Simulation summary

With vdW-DF2, we obtain for Si4PN3 (C2/m) an atomic volume of 15.2 Å³ per atom.
With DFT (LDA), we obtain for a neutral vacant Sb site (VSb) (site 1 of 3) in ScSb3Se6 (Cm) (30 atoms/cell) (remark: doubtful) a net spin magnetic moment per cell of 0.010 μB and a maximum local spin moment of 0.001 μB.
Calculations on Pb3Hg3SeTe4S (Cm) with DFT-r2SCAN yield an atomic volume of 34.4 Å³ per atom.
With DFT-r2SCAN, we obtain for a Mo-on-Cr substitution (MoCr) in CrRh2Sb (I4/mmm) (1 out of 8) a substitution energy E_sub of 1.17 eV.